Q: What does Boltzmann equation in r2SCAN give for ordered Mg$_{0.5}$Cd$_{0.5}$Se$_{0.5}$S$_{0.5}$ in P3m1?
A: The off-diagonal fraction κ$_{OD}$/κ$_{L}$ at room temperature (BTE, r2SCAN) is 0.70 %, the κ$_{L}$,max/κ$_{L}$,min at room temperature (r2SCAN, BTE) is 1.42, the lattice thermal conductivity along the least conductive direction at room temperature (r2SCAN) is 7.53 W/mK, the mean ratio of phonon line width to phonon frequency at room temperature (DFT-BTE, r2SCAN) is 1.31 % and the r2SCAN BTE lattice thermal conductivity at room temperature, averaged over x, y and z is 9.64 W/mK.

Q: What does Boltzmann equation in r2SCAN+rVV10 give for AlS in P6$_{3}$/mmc?
A: The off-diagonal fraction κ$_{OD}$/κ$_{L}$ at room temperature (BTE, r2SCAN) is 0.22 % and the mean relative phonon linewidth at room temperature (dispersion-corrected r2SCAN) is 0.6 %.

Task: estimate the Boltzmann equation in r2SCAN result for Pb$_{4}$RhSb$_{3}$O$_{13}$ in R3m.
Answer: off-diagonal fraction κ$_{OD}$/κ$_{L}$ at room temperature (BTE, r2SCAN) 32.67 %, κ$_{L}$,max/κ$_{L}$,min at room temperature (r2SCAN, BTE) 1.03, lattice contribution to the thermal conductivity along the least conducting axis at room temperature, calculated by solving the BTE with the r²SCAN functional 1.45 W/mK, mean ratio of phonon line width to phonon frequency at room temperature (DFT-BTE, r2SCAN) 3.62 % and κ$_{l}$,avg at room temperature (r²SCAN) 1.48 W/mK

Task: estimate the Boltzmann equation in r2SCAN result for CuMg$_{2}$GaSe$_{4}$ in I-42m.
Answer: off-diagonal fraction κ$_{OD}$/κ$_{L}$ at room temperature (BTE, r2SCAN) 2.00 %, κ$_{L}$,max/κ$_{L}$,min (r2SCAN, 300 K) 1.08, lattice thermal conductivity along the least conductive direction at room temperature (r2SCAN) 5.49 W/mK, mean relative phonon linewidth at room temperature (r2SCAN) 1.6 % and r2SCAN BTE lattice thermal conductivity at room temperature, averaged over x, y and z 5.77 W/mK

Q: What does Boltzmann equation in r2SCAN+rVV10 give for PbSbO2Cl in Cmcm?
A: The off-diagonal fraction κ$_{OD}$/κ$_{L}$ at room temperature (BTE, r2SCAN) is 9.43 %, the κ$_{L}$,max/κ$_{L}$,min at room temperature (r2SCAN, BTE) is 3.19, the lattice contribution to the thermal conductivity along the least conducting axis at room temperature, calculated by solving the BTE with the r²SCAN functional is 1.11 W/mK, the mean ratio of phonon line width to phonon frequency at room temperature (DFT-BTE, r2SCAN) is 3.59 % and the r2SCAN BTE lattice thermal conductivity at room temperature, averaged over x, y and z is 2.30 W/mK.

Q: What does Boltzmann equation in r2SCAN+rVV10 give for SrCaMgAs$_{2}$ in Cmc2$_{1}$?
A: The off-diagonal fraction κ$_{OD}$/κ$_{L}$ at room temperature (BTE, r2SCAN) is 4.73 %, the κ$_{L}$,max/κ$_{L}$,min at room temperature (r2SCAN, BTE) is 1.60, the lattice contribution to the thermal conductivity along the least conducting axis at room temperature, calculated by solving the BTE with the r²SCAN functional is 2.26 W/mK, the mean ratio of phonon line width to phonon frequency at room temperature (DFT-BTE, r2SCAN) is 1.42 % and the direction-averaged lattice thermal conductivity κ$_{L}$ at room temperature from dispersion-corrected r2SCAN is 2.84 W/mK.

Task: estimate the Boltzmann equation in r2SCAN result for TbSbO$_{4}$ in P-1.
Answer: off-diagonal fraction κ$_{OD}$/κ$_{L}$ at room temperature (BTE, r2SCAN) 6.89 %, κ$_{L}$,max/κ$_{L}$,min at room temperature (r2SCAN, BTE) 1.55, lattice thermal conductivity along the least conductive direction at room temperature (r2SCAN) 3.95 W/mK, mean ratio of phonon line width to phonon frequency at room temperature (DFT-BTE, r2SCAN) 1.51 % and r2SCAN BTE lattice thermal conductivity at room temperature, averaged over x, y and z 5.37 W/mK

Task: estimate the Boltzmann equation in r2SCAN result for SrV2O6 in Pnma.
Answer: off-diagonal fraction κ$_{OD}$/κ$_{L}$ at room temperature (BTE, r2SCAN) 12.76 %, κ$_{L}$,max/κ$_{L}$,min at room temperature (r2SCAN, BTE) 3.75, lattice contribution to the thermal conductivity along the least conducting axis at room temperature, calculated by solving the BTE with the r²SCAN functional 1.75 W/mK, mean relative phonon linewidth at room temperature (r2SCAN) 2.3 % and r2SCAN BTE lattice thermal conductivity at room temperature, averaged over x, y and z 3.54 W/mK

Task: estimate the Boltzmann equation in r2SCAN result for LaNbO$_{4}$ in I4$_{1}$/a.
Answer: off-diagonal fraction κ$_{OD}$/κ$_{L}$ at room temperature (BTE, r2SCAN) 15.42 %, κ$_{L}$,max/κ$_{L}$,min at room temperature (r2SCAN, BTE) 1.50, lattice thermal conductivity along the least conductive direction at room temperature (r2SCAN) 2.32 W/mK, mean ratio of phonon line width to phonon frequency at room temperature (DFT-BTE, r2SCAN) 3.34 % and r2SCAN BTE lattice thermal conductivity at room temperature, averaged over x, y and z 2.87 W/mK

Task: estimate the Boltzmann equation in r2SCAN result for MgIn2Te4 in I-4.
Answer: off-diagonal fraction κ$_{OD}$/κ$_{L}$ at room temperature (BTE, r2SCAN) 1.17 %, κ$_{L}$,max/κ$_{L}$,min at room temperature (r2SCAN, BTE) 1.31, lattice contribution to the thermal conductivity along the least conducting axis at room temperature, calculated by solving the BTE with the r²SCAN functional 2.75 W/mK, mean ratio of phonon line width to phonon frequency at room temperature (DFT-BTE, r2SCAN) 1.03 %, r2SCAN BTE lattice thermal conductivity at room temperature, averaged over x, y and z 3.04 W/mK and isotropically averaged lattice contribution to the thermal conductivity for a crystallite size of 20 nm at room temperature (DFT, r2SCAN) 0.876 W/mK

Task: estimate the Boltzmann equation in r2SCAN+rVV10 result for CsLaCdTe$_{3}$ in Cmcm.
Answer: off-diagonal fraction κ$_{OD}$/κ$_{L}$ at room temperature (BTE, r2SCAN) 8.78 %, κ$_{L}$,max/κ$_{L}$,min at room temperature (r2SCAN, BTE) 3.53, lattice contribution to the thermal conductivity along the least conducting axis at room temperature, calculated by solving the BTE with the r²SCAN functional 0.38 W/mK, mean ratio of phonon line width to phonon frequency at room temperature (DFT-BTE, r2SCAN) 2.48 %, r2SCAN BTE lattice thermal conductivity at room temperature, averaged over x, y and z 0.85 W/mK and average lattice thermal conductivity at room temperature for a grain size of 20 nm (r2SCAN+rVV10) 0.527 W/mK

Q: What does Boltzmann equation in r2SCAN give for MgGa$_{2}$SiAs$_{4}$ in I-42m?
A: The off-diagonal fraction κ$_{OD}$/κ$_{L}$ at room temperature (BTE, r2SCAN) is 0.43 %, the κ$_{L}$,max/κ$_{L}$,min at room temperature (r2SCAN, BTE) is 1.04, the lattice contribution to the thermal conductivity along the least conducting axis at room temperature, calculated by solving the BTE with the r²SCAN functional is 20.64 W/mK, the mean ratio of phonon line width to phonon frequency at room temperature (DFT-BTE, r2SCAN) is 0.52 % and the κ$_{l}$,avg at room temperature (r²SCAN) is 21.2 W/mK.

Task: estimate the Boltzmann equation in r2SCAN result for Sm$_{5}$Pt$_{2}$Te$_{2}$ in Cmce.
Answer: off-diagonal fraction κ$_{OD}$/κ$_{L}$ at room temperature (BTE, r2SCAN) 24.10 % and mean ratio of phonon line width to phonon frequency at room temperature (DFT-BTE, r2SCAN) 3.14 %

Task: estimate the Boltzmann equation in r2SCAN+rVV10 result for KCuSe in P6$_{3}$/mmc.
Answer: off-diagonal fraction κ$_{OD}$/κ$_{L}$ at room temperature (BTE, r2SCAN) 3.16 %, κ$_{L}$,max/κ$_{L}$,min at room temperature (r2SCAN, BTE) 2.34, lattice contribution to the thermal conductivity along the least conducting axis at room temperature, calculated by solving the BTE with the r²SCAN functional 1.73 W/mK, mean ratio of phonon line width to phonon frequency at room temperature (DFT-BTE, r2SCAN) 2.40 % and r2SCAN BTE lattice thermal conductivity at room temperature, averaged over x, y and z 3.27 W/mK

Q: What does Boltzmann equation in r2SCAN give for In$_{6}$IrO$_{12}$ in R-3?
A: The off-diagonal fraction κ$_{OD}$/κ$_{L}$ at room temperature (BTE, r2SCAN) is 14.14 % and the mean ratio of phonon line width to phonon frequency at room temperature (DFT-BTE, r2SCAN) is 3.12 %.

Q: What does Boltzmann equation in r2SCAN+rVV10 give for CdGa$_{4}$As$_{4}$S in R3m?
A: The off-diagonal fraction κ$_{OD}$/κ$_{L}$ at room temperature (BTE, r2SCAN) is 1.00 %, the κ$_{L}$,max/κ$_{L}$,min at room temperature (r2SCAN, BTE) is 2.04, the lattice contribution to the thermal conductivity along the least conducting axis at room temperature, calculated by solving the BTE with the r²SCAN functional is 9.05 W/mK, the mean ratio of phonon line width to phonon frequency at room temperature (DFT-BTE, r2SCAN) is 0.70 % and the direction-averaged lattice thermal conductivity κ$_{L}$ at room temperature from dispersion-corrected r2SCAN is 15.3 W/mK.

Q: What does Boltzmann equation in r2SCAN+rVV10 give for ordered AgGaTe$_{0.5}$Se$_{1.5}$ in C2?
A: The off-diagonal fraction κ$_{OD}$/κ$_{L}$ at room temperature (BTE, r2SCAN) is 18.86 %, the κ$_{L}$,max/κ$_{L}$,min at room temperature (r2SCAN, BTE) is 1.17, the lattice contribution to the thermal conductivity along the least conducting axis at room temperature, calculated by solving the BTE with the r²SCAN functional is 0.61 W/mK, the mean ratio of phonon line width to phonon frequency at room temperature (DFT-BTE, r2SCAN) is 5.38 % and the r2SCAN BTE lattice thermal conductivity at room temperature, averaged over x, y and z is 0.64 W/mK.

Task: estimate the Boltzmann equation in r2SCAN+rVV10 result for ordered MgSe$_{0.5}$S$_{0.5}$ in P-4m2.
Answer: off-diagonal fraction κ$_{OD}$/κ$_{L}$ at room temperature (BTE, r2SCAN) 0.39 %, κ$_{L}$,max/κ$_{L}$,min at room temperature (r2SCAN, BTE) 1.28, lattice contribution to the thermal conductivity along the least conducting axis at room temperature, calculated by solving the BTE with the r²SCAN functional 16.52 W/mK, mean ratio of phonon line width to phonon frequency at room temperature (DFT-BTE, r2SCAN) 0.73 % and r2SCAN BTE lattice thermal conductivity at room temperature, averaged over x, y and z 19.60 W/mK

Q: What does Boltzmann equation in r2SCAN+rVV10 give for SiSeS in P21/c?
A: The off-diagonal fraction κ$_{OD}$/κ$_{L}$ at room temperature (BTE, r2SCAN) is 1.84 %, the κ$_{L}$,max/κ$_{L}$,min at room temperature (r2SCAN, BTE) is 5.38, the lattice contribution to the thermal conductivity along the least conducting axis at room temperature, calculated by solving the BTE with the r²SCAN functional is 1.28 W/mK, the mean ratio of phonon line width to phonon frequency at room temperature (DFT-BTE, r2SCAN) is 0.80 % and the direction-averaged lattice thermal conductivity κ$_{L}$ at room temperature from dispersion-corrected r2SCAN is 3.93 W/mK.

Q: What does Boltzmann equation in r2SCAN give for YTa3N6 in P21/m?
A: The off-diagonal fraction κ$_{OD}$/κ$_{L}$ at room temperature (BTE, r2SCAN) is 28.20 %, the κ$_{L}$,max/κ$_{L}$,min at room temperature (r2SCAN, BTE) is 3.11, the lattice contribution to the thermal conductivity along the least conducting axis at room temperature, calculated by solving the BTE with the r²SCAN functional is 1.54 W/mK, the mean ratio of phonon line width to phonon frequency at room temperature (DFT-BTE, r2SCAN) is 5.37 % and the κ$_{l}$,avg at room temperature (r²SCAN) is 2.71 W/mK.

Task: estimate the Boltzmann equation in r2SCAN result for AgAsO2 in C2.
Answer: off-diagonal fraction κ$_{OD}$/κ$_{L}$ at room temperature (BTE, r2SCAN) 16.83 %, κ$_{L}$,max/κ$_{L}$,min at room temperature (r2SCAN, BTE) 1.15, lattice contribution to the thermal conductivity along the least conducting axis at room temperature, calculated by solving the BTE with the r²SCAN functional 1.18 W/mK, mean ratio of phonon line width to phonon frequency at room temperature (DFT-BTE, r2SCAN) 7.12 % and κ$_{l}$,avg at room temperature (r²SCAN) 1.3 W/mK

Q: What does Boltzmann equation in r2SCAN+rVV10 give for Ga$_{2}$AlTe$_{3}$ in C2/m (remark: relaxed again to an a axis 6% shorter than its try's)?
A: The off-diagonal fraction κ$_{OD}$/κ$_{L}$ at room temperature (BTE, r2SCAN) is 0.87 %, the κ$_{L}$,max/κ$_{L}$,min at room temperature (r2SCAN, BTE) is 10.63, the lattice contribution to the thermal conductivity along the least conducting axis at room temperature, calculated by solving the BTE with the r²SCAN functional is 0.98 W/mK and the mean ratio of phonon line width to phonon frequency at room temperature (DFT-BTE, r2SCAN) is 0.86 %.

Q: What does Boltzmann equation in r2SCAN+rVV10 give for Mg2HgCdS4 in I-42m?
A: The off-diagonal fraction κ$_{OD}$/κ$_{L}$ at room temperature (BTE, r2SCAN) is 4.00 %, the κ$_{L}$,max/κ$_{L}$,min at room temperature (r2SCAN, BTE) is 2.28, the lattice contribution to the thermal conductivity along the least conducting axis at room temperature, calculated by solving the BTE with the r²SCAN functional is 1.90 W/mK, the mean ratio of phonon line width to phonon frequency at room temperature (DFT-BTE, r2SCAN) is 2.30 % and the direction-averaged lattice thermal conductivity κ$_{L}$ at room temperature from dispersion-corrected r2SCAN is 3.52 W/mK.

Task: estimate the Boltzmann equation in r2SCAN result for SrGeSe$_{2}$ in Pmc2$_{1}$.
Answer: off-diagonal fraction κ$_{OD}$/κ$_{L}$ at room temperature (BTE, r2SCAN) 6.75 %, κ$_{L}$,max/κ$_{L}$,min at room temperature (r2SCAN, BTE) 1.98, lattice contribution to the thermal conductivity along the least conducting axis at room temperature, calculated by solving the BTE with the r²SCAN functional 1.27 W/mK, mean ratio of phonon line width to phonon frequency at room temperature (DFT-BTE, r2SCAN) 2.30 %, r2SCAN BTE lattice thermal conductivity at room temperature, averaged over x, y and z 1.88 W/mK and isotropically averaged lattice contribution to the thermal conductivity for a crystallite size of 20 nm at room temperature (DFT, r2SCAN) 1.16 W/mK